Si substituting for Ir at the Σ3 (112)[1-10] symmetric tilt grain boundary in CsCl-type IrAl, most stable site, one solute atom per 0.88 nm²; r2SCAN; minimum Si-Ir distance from the solute 2.41 Å; minimum Si-Al distance from the solute 2.63 Å; Bader partial charge of the Si impurity atom -0.31 e; silicon solute atomic volume from Voronoi analysis 14.1 Å3
non-crystalline HfO2 with 6.7 surface OH groups per square nanometer, reaction O-H* + SiMe3(OMe) → O-SiMe3* + MeOH (SiMe3(OMe) = methoxytrimethylsilane), in-plane cell area 1.19 nm²; ωB97M-V//r2SCAN+rVV10 (remark: not checked against measurements; one patch of a glass that a learned potential made); reaction energy from the separated reactants to the adsorbed products -1.20 eV; reaction energy including product desorption, relative to the separated reactants -0.39 eV; desorption energy E_des of the gas-phase product 0.81 eV
acetic acid adsorbed on Si(110), with one H on each top Si atom, molecularly adsorbed at 0.80 per nm²; rev-vdW-DF2//r2SCAN+rVV10 (remark: not checked against measurements; at best metastable, as a reacted form is lower in r2SCAN+rVV10); adsorption energy, negative when adsorption is favourable -0.24 eV
Cu in Fm-3m, cleavage through a sheet of Hf on Cu sites in the (111) plane, 4.52 Hf per nm² or 1 per 4 primitive cells of the plane, neutral cell, cut between atomic planes 2.06 Å apart; r2SCAN+rVV10 on r2SCAN geometries (remark: not checked against measurements); W_sep(with Hf) − W_sep(pure) per Hf atom for rigid cleavage -0.27 eV; peak cohesive stress in unrelaxed cleavage, approximated by the stress at r2SCAN's peak-stress opening 22.6 GPa; relative change in maximum cleavage stress with respect to the pristine crystal, estimated at the separation where the r²SCAN traction peaks -6.1 %
CH4 adsorbed on amorphous SiO2 with 4.1 F per nm², molecularly adsorbed at 0.69 per nm²; ωB97M-V//r2SCAN+rVV10 (remark: not checked against measurements; one small patch, and a learned potential made the glass; the surface is metastable, as it has a lower form); adsorption energy, negative when adsorption is favourable -0.22 eV
an isolated pair of neutral Sr atoms, lowest electronic state found, spin-unrestricted; scalar-relativistic r2SCAN; total spin squared ⟨S²⟩ at an interatomic distance of 0.7 Å 0.00; total spin squared ⟨S²⟩ at an interatomic distance of 0.8 Å 0.00; total spin squared ⟨S²⟩ at an interatomic distance of 0.9 Å 2.01; total spin squared ⟨S²⟩ at an interatomic distance of 1 Å 0.00; total spin squared ⟨S²⟩ at an interatomic distance of 1.1 Å 2.03; total spin squared ⟨S²⟩ at an interatomic distance of 1.2 Å 1.00
In2O3 in the amorphous phase, O atom (bonded to 4 In; 3.01 Å from the defect) at an O vacancy holding two H (charge +2; as one H on metal and a hydroxyl; the missing O was bonded to 4 In; nearest metals In at 2.0 Å, In at 2.1 Å, In at 2.7 Å, In at 2.8 Å and In at 3.8 Å); r2SCAN (remark: such values missed their lab check; a learned potential made the glass); C_Q (e²qQ/h) of ¹⁷O 1.97 MHz; quadrupolar asymmetry parameter ηQ 0.58
beta-Ga2O3, O vacancy, charge +1, spin 1/2, on the O site with 3 Ga at a mean 1.91 Å, about Cs symmetry, nucleus: O with 3 Ga at 1.85 to 1.90 Å, 3.47 Å from the atom with the most spin, mean of 2 alike; HSE06 (remark: this charge is never the stable one); isotropic part of the ¹⁷O hyperfine tensor -17.3 MHz; electron–nuclear dipolar coupling constant T for ¹⁷O (A∥ = A_iso + 2T) -2.13 MHz; e²qQ/h for ¹⁷O 7.02 MHz; electric field gradient asymmetry parameter 0.20; Voronoi spin population of the atom 0.019 electrons; local s-channel spin population (PAW-sphere projection) 0.002 electrons
layered hexagonal phase of GaN with an yttrium cation fraction of 8.33%, constrained to stay flat, epitaxially strained to the (0001) plane of the wurtzite phase at +1% biaxial strain, single Ga44Y4N48 SQS; r2SCAN (remark: not checked against measurements); a-axis lattice parameter 3.271 Å; unit-cell dimension along the c axis 5.044 Å
amorphous indium-zinc oxide (1:1 In:Zn), In atom (neighbours O at 2.06, 2.06, 2.13, 2.15 and 2.46 Å; nearest metal Zn at 2.77 Å; 2.12 Å from the defect) at an O vacancy (charge +1; the missing O was bonded to 3 In and 1 Zn; nearest metals Zn at 1.8 Å, In at 2.1 Å, In at 2.1 Å, In at 2.9 Å and In at 3.1 Å); r2SCAN (remark: not checked against measurements; a learned potential made the glass; it may ionize in a larger cell; this method's Ga and In couplings were 30 to 70% too small in two measured radicals; the isotropic part lacks core polarization; this form is never the stable one in HSE06); ¹¹⁵In isotropic hyperfine coupling constant -23.3 MHz; principal ¹¹⁵In hyperfine coupling constant of least magnitude -3.8 MHz; principal hyperfine parameter Aii of ¹¹⁵In (second largest in magnitude) -32.0 MHz; ¹¹⁵In A-tensor principal value (largest by absolute value) -34.2 MHz
the gas-phase dissociative electron attachment e⁻ + GeMe2I → GeMe2⁻ + I; CCSD(T)//ωB97X-D3(BJ) (remark: not checked against measurements); thermodynamic threshold energy at 0 K 1.30 eV
SiH/Ni(111), slab cell with a surface area of 0.85 nm²; rev-vdW-DF2; work function at a coverage of 1.2 per nm² 5.06 eV; layer-averaged Bader charge of the adsorbates at a surface density of 1.2 nm⁻² 0.57 e; work function at a coverage of 4.7 per nm² 4.55 eV; layer-averaged Bader charge of the adsorbates at a surface density of 4.7 nm⁻² 0.53 e; work function at a coverage of 7.1 per nm² 4.35 eV; layer-averaged Bader charge of the adsorbates at a surface density of 7.1 nm⁻² 0.50 e